At the DFT-r2SCAN level, a Zn atom (neighbours O at 1.89, 1.89, 1.97 and 2.27 Å; nearest metal Zn at 2.52 Å; 2.69 Å from the defect) at an O vacancy (charge +1; the missing O was bonded to 1 Ga and 3 Zn; nearest metals Ga at 1.7 Å, Zn at 1.9 Å, Zn at 2.2 Å, Zn at 2.7 Å and Zn at 3.3 Å) in amorphous Ga-Zn mixed oxide with a molar Ga-to-Zn ratio of 1:5 (remark: not checked against measurements; a learned potential made the glass; the structure isn't a minimum in HSE06; the isotropic part lacks core polarization; this form is never the stable one in HSE06) shows an a_iso(⁶⁷Zn) of -6.7 MHz, a ⁶⁷Zn hyperfine tensor eigenvalue closest to zero of -6.2 MHz, a principal ⁶⁷Zn hyperfine coupling constant of intermediate magnitude of -6.7 MHz and a ⁶⁷Zn hyperfine coupling Azz (largest-magnitude principal value) of -7.2 MHz.
According to HSE06 on r²SCAN geometries, a Zn atom (neighbours O at 1.90, 1.90 and 2.11 Å; nearest metal Ga at 2.89 Å; 2.04 Å from the defect) at an O vacancy (charge +1; the missing O was bonded to 2 Ga and 1 Zn; nearest metals Ga at 1.8 Å, Zn at 2.0 Å, Ga at 2.7 Å, Ga at 3.2 Å and Ga at 3.7 Å) in amorphous Ga-Zn mixed oxide with a molar Ga-to-Zn ratio of 5:1 (remark: not checked against measurements; a learned potential made the glass; the isotropic part lacks core polarization; this form is never the stable one in HSE06) has an a_iso(⁶⁷Zn) of 99.0 MHz, a ⁶⁷Zn hyperfine tensor eigenvalue closest to zero of 92.0 MHz, a principal ⁶⁷Zn hyperfine coupling constant of intermediate magnitude of 94.0 MHz and a ⁶⁷Zn hyperfine coupling Azz (largest-magnitude principal value) of 109 MHz.
At the HSE06 on r²SCAN geometries level, a Zn atom (neighbours O at 1.94, 1.97, 2.04, 2.18 and 2.26 Å; nearest metal Zn at 2.81 Å; 4.53 Å from the defect) at an O vacancy (charge +1; the missing O was bonded to 1 In, 1 Ga and 1 Zn; nearest metals Ga at 1.9 Å, In at 2.1 Å, Zn at 2.7 Å, Zn at 2.8 Å and Zn at 3.4 Å) in amorphous InGaZnO4 of low density (5.53 g/cm³) (remark: not checked against measurements; a learned potential made the glass; it may ionize in a larger cell; the isotropic part lacks core polarization; this form is never the stable one in HSE06) shows an a_iso(⁶⁷Zn) of 23.7 MHz, a ⁶⁷Zn hyperfine tensor eigenvalue closest to zero of 22.7 MHz, a principal ⁶⁷Zn hyperfine coupling constant of intermediate magnitude of 23.0 MHz and a ⁶⁷Zn hyperfine coupling Azz (largest-magnitude principal value) of 25.4 MHz.
According to LAK on r²SCAN geometries, a Zn atom (neighbours O at 1.92, 1.98, 1.98 and 2.00 Å; H at 1.70 Å; nearest metal Zn at 2.83 Å; 1.7 Å from the defect) at interstitial H (charge 0; as H on metal; nearest metals Zn at 1.7 Å, In at 2.3 Å, In at 2.5 Å, In at 3.1 Å and Zn at 3.2 Å) in amorphous InGaZnO_x (In/Ga/Zn molar ratio 5/1/6) (remark: a learned potential made the glass; the structure isn't a minimum in HSE06; the isotropic part lacks core polarization; this form is never the stable one in HSE06) has an a_iso(⁶⁷Zn) of -59.7 MHz, a ⁶⁷Zn hyperfine tensor eigenvalue closest to zero of -35.7 MHz, a principal ⁶⁷Zn hyperfine coupling constant of intermediate magnitude of -64.6 MHz and a ⁶⁷Zn hyperfine coupling Azz (largest-magnitude principal value) of -78.9 MHz.
According to LAK on r²SCAN geometries, a Zn atom (neighbours O at 1.90, 1.92, 1.94 and 2.12 Å; nearest metal Zn at 2.66 Å; 3.96 Å from the defect) at interstitial H (charge 0; as H on metal; nearest metals Zn at 1.7 Å, Zn at 2.0 Å, Zn at 3.0 Å, Zn at 3.2 Å and In at 3.3 Å) in amorphous InGaZnO_x (In/Ga/Zn molar ratio 1/1/4) (remark: a learned potential made the glass; the structure isn't a minimum in HSE06; the isotropic part lacks core polarization; this form is never the stable one in HSE06) has an a_iso(⁶⁷Zn) of -8.6 MHz, a ⁶⁷Zn hyperfine tensor eigenvalue closest to zero of -7.4 MHz, a principal ⁶⁷Zn hyperfine coupling constant of intermediate magnitude of -7.9 MHz and a ⁶⁷Zn hyperfine coupling Azz (largest-magnitude principal value) of -10.5 MHz.
At the DFT-r2SCAN level, a Zn atom (neighbours O at 1.92, 1.98 and 1.99 Å; nearest metal Ga at 2.73 Å; 1.93 Å from the defect) at an O vacancy (charge +1; the missing O was bonded to 1 Ga and 3 Zn; nearest metals Zn at 1.9 Å, Zn at 1.9 Å, Ga at 2.0 Å, Zn at 2.1 Å and Zn at 3.7 Å) in amorphous Ga-Zn mixed oxide with a molar Ga-to-Zn ratio of 1:1 (remark: not checked against measurements; a learned potential made the glass; the isotropic part lacks core polarization; this form is never the stable one in HSE06) shows an a_iso(⁶⁷Zn) of 140 MHz, a ⁶⁷Zn hyperfine tensor eigenvalue closest to zero of 133 MHz, a principal ⁶⁷Zn hyperfine coupling constant of intermediate magnitude of 136 MHz and a ⁶⁷Zn hyperfine coupling Azz (largest-magnitude principal value) of 152 MHz.
According to DFT-r2SCAN, a Zn atom (neighbours O at 1.89, 1.92, 2.02 and 2.16 Å; nearest metal Zn at 2.66 Å; 2.46 Å from the defect) at an O vacancy (charge +1; the missing O was bonded to 1 In and 2 Zn; nearest metals In at 1.4 Å, Zn at 2.5 Å, Zn at 2.8 Å, In at 3.0 Å and Zn at 3.2 Å) in amorphous In-Ga-Zn oxide (In:Ga:Zn = 2:1:3) (remark: not checked against measurements; a learned potential made the glass; the isotropic part lacks core polarization; this form is never the stable one in HSE06) has an a_iso(⁶⁷Zn) of -8.4 MHz, a ⁶⁷Zn hyperfine tensor eigenvalue closest to zero of -6.8 MHz, a principal ⁶⁷Zn hyperfine coupling constant of intermediate magnitude of -8.2 MHz and a ⁶⁷Zn hyperfine coupling Azz (largest-magnitude principal value) of -10.1 MHz.
According to DFT-r2SCAN, a Zn atom (neighbours O at 1.86, 1.87 and 1.94 Å; nearest metal Zn at 2.78 Å; 2.64 Å from the defect) at interstitial H (charge 0; as H on metal; nearest metals Zn at 1.7 Å, Zn at 2.6 Å, Ga at 2.9 Å, Ga at 3.2 Å and Zn at 3.3 Å) in amorphous In-Ga-Zn oxide (In:Ga:Zn = 1:2:1) (remark: a learned potential made the glass; the structure isn't a minimum in HSE06; the isotropic part lacks core polarization; this form is never the stable one in HSE06) has an a_iso(⁶⁷Zn) of -16.8 MHz, a ⁶⁷Zn hyperfine tensor eigenvalue closest to zero of -16.3 MHz, a principal ⁶⁷Zn hyperfine coupling constant of intermediate magnitude of -16.6 MHz and a ⁶⁷Zn hyperfine coupling Azz (largest-magnitude principal value) of -17.5 MHz.
According to LAK on r²SCAN geometries, a Zn atom (neighbours O at 1.90, 1.96 and 1.97 Å; nearest metal Zn at 2.73 Å; 3.1 Å from the defect) at an O vacancy holding one H (charge 0; as H on metal; the missing O was bonded to 2 In and 2 Zn; nearest metals Zn at 2.0 Å, In at 2.1 Å, In at 2.4 Å, Zn at 3.0 Å and Zn at 3.1 Å) in amorphous In-Zn oxide (In:Zn = 1:3) (remark: not checked against measurements; a learned potential made the glass; the isotropic part lacks core polarization; this form is never the stable one in HSE06) has an a_iso(⁶⁷Zn) of 15.0 MHz, a ⁶⁷Zn hyperfine tensor eigenvalue closest to zero of 3.9 MHz, a principal ⁶⁷Zn hyperfine coupling constant of intermediate magnitude of 10.8 MHz and a ⁶⁷Zn hyperfine coupling Azz (largest-magnitude principal value) of 30.4 MHz.
According to LAK on r²SCAN geometries, a Zn atom (neighbours O at 1.90 and 1.98 Å; H at 1.61 Å; nearest metal In at 2.82 Å; 1.61 Å from the defect) at an O vacancy holding one H (charge 0; as H on metal; the missing O was bonded to 2 In and 1 Zn; nearest metals Zn at 1.8 Å, In at 2.1 Å, In at 2.4 Å, Zn at 2.9 Å and Ga at 3.6 Å) in amorphous InGaZnO_x (In/Ga/Zn molar ratio 2/1/2) (remark: not checked against measurements; a learned potential made the glass; the isotropic part lacks core polarization; this form is never the stable one in HSE06) has an a_iso(⁶⁷Zn) of 128 MHz, a ⁶⁷Zn hyperfine tensor eigenvalue closest to zero of 115 MHz, a principal ⁶⁷Zn hyperfine coupling constant of intermediate magnitude of 117 MHz and a ⁶⁷Zn hyperfine coupling Azz (largest-magnitude principal value) of 152 MHz.
According to LAK on r²SCAN geometries, a Zn atom (neighbours O at 1.86, 1.87 and 1.99 Å; nearest metal In at 2.70 Å; 2.47 Å from the defect) at an O vacancy holding one H (charge 0; as H on metal; the missing O was bonded to 1 In, 1 Ga and 2 Zn; nearest metals Ga at 1.8 Å, Zn at 2.3 Å, In at 2.5 Å, Zn at 2.5 Å and Ga at 3.4 Å) in amorphous InGaZnO_x (In/Ga/Zn molar ratio 1/1/2) (remark: not checked against measurements; a learned potential made the glass; the isotropic part lacks core polarization; this form is never the stable one in HSE06) has an a_iso(⁶⁷Zn) of 1.8 MHz, a ⁶⁷Zn hyperfine tensor eigenvalue closest to zero of 0.7 MHz, a principal ⁶⁷Zn hyperfine coupling constant of intermediate magnitude of -9.6 MHz and a ⁶⁷Zn hyperfine coupling Azz (largest-magnitude principal value) of 14.2 MHz.
According to DFT-r2SCAN, a Zn atom (neighbours O at 1.97, 2.02, 2.07 and 2.08 Å; H at 1.70 Å; nearest metal Zn at 2.76 Å; 1.7 Å from the defect) at an O vacancy holding two H (charge +1; as two H on metals; the missing O was bonded to 3 In; nearest metals In at 2.1 Å, In at 2.1 Å, In at 2.2 Å, Zn at 3.3 Å and Zn at 3.4 Å) in amorphous In-Zn mixed oxide with a molar In-to-Zn ratio of 5:1 (remark: a learned potential made the glass; the structure isn't a minimum in HSE06; the isotropic part lacks core polarization; this form is never the stable one in HSE06) has an a_iso(⁶⁷Zn) of -57.1 MHz, a ⁶⁷Zn hyperfine tensor eigenvalue closest to zero of -46.1 MHz, a principal ⁶⁷Zn hyperfine coupling constant of intermediate magnitude of -49.7 MHz and a ⁶⁷Zn hyperfine coupling Azz (largest-magnitude principal value) of -75.5 MHz.
At the HSE06 on r²SCAN geometries level, a Zn atom (neighbours O at 1.88, 1.88 and 1.90 Å; nearest metal Zn at 2.80 Å; 1.69 Å from the defect) at an O vacancy holding one H (charge 0; as H on metal; the missing O was bonded to 1 Ga and 3 Zn; nearest metals Zn at 1.6 Å, Zn at 1.7 Å, Zn at 1.8 Å, Zn at 3.5 Å and Zn at 3.5 Å) in amorphous In-Ga-Zn oxide (In:Ga:Zn = 1:3:6) (remark: not checked against measurements; a learned potential made the glass; the isotropic part lacks core polarization; this form is never the stable one in HSE06) shows an a_iso(⁶⁷Zn) of -8.2 MHz, a ⁶⁷Zn hyperfine tensor eigenvalue closest to zero of -1.7 MHz, a principal ⁶⁷Zn hyperfine coupling constant of intermediate magnitude of -10.4 MHz and a ⁶⁷Zn hyperfine coupling Azz (largest-magnitude principal value) of -12.6 MHz.
At the DFT-r2SCAN level, a Zn atom (neighbours O at 1.93, 1.96, 2.02 and 2.19 Å; nearest metal In at 2.96 Å; 2.16 Å from the defect) at an O vacancy (charge +1; the missing O was bonded to 3 In and 1 Zn; nearest metals In at 2.1 Å, Zn at 2.2 Å, In at 2.2 Å, In at 2.6 Å and Ga at 3.3 Å) in amorphous InGaZnO_x (In/Ga/Zn molar ratio 2/1/1) (remark: not checked against measurements; a learned potential made the glass; it may ionize in a larger cell; the isotropic part lacks core polarization; this form is never the stable one in HSE06) shows an a_iso(⁶⁷Zn) of 39.7 MHz, a ⁶⁷Zn hyperfine tensor eigenvalue closest to zero of 38.1 MHz, a principal ⁶⁷Zn hyperfine coupling constant of intermediate magnitude of 38.5 MHz and a ⁶⁷Zn hyperfine coupling Azz (largest-magnitude principal value) of 42.6 MHz.
At the LAK on r²SCAN geometries level, a Zn atom (neighbours O at 1.90, 1.95 and 2.04 Å; H at 1.79 Å; nearest metal Zn at 2.80 Å; 1.79 Å from the defect) at interstitial H (charge 0; as H on metal; nearest metals Zn at 1.7 Å, Zn at 1.8 Å, Zn at 2.1 Å, Ga at 3.3 Å and Ga at 3.5 Å) in amorphous Ga-Zn oxide (Ga:Zn = 2:1) (remark: a learned potential made the glass; the isotropic part lacks core polarization; this form is never the stable one in HSE06) shows an a_iso(⁶⁷Zn) of -21.9 MHz, a ⁶⁷Zn hyperfine tensor eigenvalue closest to zero of -11.4 MHz, a principal ⁶⁷Zn hyperfine coupling constant of intermediate magnitude of -26.5 MHz and a ⁶⁷Zn hyperfine coupling Azz (largest-magnitude principal value) of -27.7 MHz.
At the DFT-r2SCAN level, a Zn atom (neighbours O at 1.94, 1.96, 1.98, 2.11 and 2.44 Å; nearest metal Zn at 2.69 Å; 4.85 Å from the defect) at an O vacancy (charge +1; the missing O was bonded to 1 Ga and 2 Zn; nearest metals Zn at 1.4 Å, Ga at 1.8 Å, Zn at 3.0 Å, Zn at 3.3 Å and Ga at 3.4 Å) in amorphous Ga-Zn mixed oxide with a molar Ga-to-Zn ratio of 1:2 (remark: not checked against measurements; a learned potential made the glass; the isotropic part lacks core polarization; this form is never the stable one in HSE06) shows an a_iso(⁶⁷Zn) of 13.6 MHz, a ⁶⁷Zn hyperfine tensor eigenvalue closest to zero of 12.5 MHz, a principal ⁶⁷Zn hyperfine coupling constant of intermediate magnitude of 12.9 MHz and a ⁶⁷Zn hyperfine coupling Azz (largest-magnitude principal value) of 15.3 MHz.
At the LAK on r²SCAN geometries level, a Zn atom (neighbours O at 1.91, 1.92 and 1.95 Å; nearest metal Zn at 2.69 Å; 2.02 Å from the defect) at an O vacancy (charge +1; the missing O was bonded to 1 In and 4 Zn; nearest metals Zn at 2.0 Å, Zn at 2.0 Å, Zn at 2.0 Å, In at 2.5 Å and Zn at 2.7 Å) in amorphous In-Zn oxide (In:Zn = 1:5) (remark: not checked against measurements; a learned potential made the glass; it may ionize in a larger cell; the isotropic part lacks core polarization; this form is never the stable one in HSE06) shows an a_iso(⁶⁷Zn) of 112 MHz, a ⁶⁷Zn hyperfine tensor eigenvalue closest to zero of 103 MHz, a principal ⁶⁷Zn hyperfine coupling constant of intermediate magnitude of 105 MHz and a ⁶⁷Zn hyperfine coupling Azz (largest-magnitude principal value) of 128 MHz.
According to DFT-r2SCAN, a Zn atom (neighbours O at 1.92, 1.94 and 2.05 Å; nearest metal Ga at 2.70 Å; 2.34 Å from the defect) at an O vacancy (charge +1; the missing O was bonded to 1 In, 1 Ga and 1 Zn; nearest metals In at 2.3 Å, Zn at 2.3 Å, Ga at 2.6 Å, Zn at 3.2 Å and Ga at 3.6 Å) in amorphous InGaZnO_x (In/Ga/Zn molar ratio 1/3/2) (remark: not checked against measurements; a learned potential made the glass; it may ionize in a larger cell; the isotropic part lacks core polarization; this form is never the stable one in HSE06) has an a_iso(⁶⁷Zn) of 192 MHz, a ⁶⁷Zn hyperfine tensor eigenvalue closest to zero of 185 MHz, a principal ⁶⁷Zn hyperfine coupling constant of intermediate magnitude of 186 MHz and a ⁶⁷Zn hyperfine coupling Azz (largest-magnitude principal value) of 203 MHz.
According to DFT-r2SCAN, a Zn atom (neighbours O at 1.97, 2.02 and 2.03 Å; nearest metal Zn at 2.79 Å; 1.73 Å from the defect) with the most spin in its sphere at an O vacancy (charge +1; the missing O was bonded to 1 In and 2 Zn; nearest metals Zn at 1.7 Å, Zn at 2.0 Å, In at 2.4 Å, In at 3.4 Å and Zn at 3.6 Å) in amorphous In-Zn mixed oxide with a molar In-to-Zn ratio of 1:1 (remark: not checked against measurements; a learned potential made the glass; the structure isn't a minimum in HSE06; it may ionize in a larger cell; the isotropic part lacks core polarization; this form is never the stable one in HSE06) has an a_iso(⁶⁷Zn) of 377 MHz, a ⁶⁷Zn hyperfine tensor eigenvalue closest to zero of 367 MHz, a principal ⁶⁷Zn hyperfine coupling constant of intermediate magnitude of 367 MHz and a ⁶⁷Zn hyperfine coupling Azz (largest-magnitude principal value) of 397 MHz.
At the HSE06 on r²SCAN geometries level, a Zn atom (neighbours O at 1.94, 1.99, 2.06 and 2.24 Å; H at 1.66 Å; nearest metal Zn at 2.76 Å; 1.66 Å from the defect) at interstitial H (charge 0; as H on metal; nearest metals Zn at 1.7 Å, Zn at 1.8 Å, In at 2.8 Å, Zn at 2.9 Å and Zn at 3.3 Å) in amorphous In-Zn mixed oxide with a molar In-to-Zn ratio of 1:2 (remark: a learned potential made the glass; the structure isn't a minimum in HSE06; the isotropic part lacks core polarization; this form is never the stable one in HSE06) shows an a_iso(⁶⁷Zn) of -27.2 MHz, a ⁶⁷Zn hyperfine tensor eigenvalue closest to zero of -12.9 MHz, a principal ⁶⁷Zn hyperfine coupling constant of intermediate magnitude of -27.8 MHz and a ⁶⁷Zn hyperfine coupling Azz (largest-magnitude principal value) of -40.9 MHz.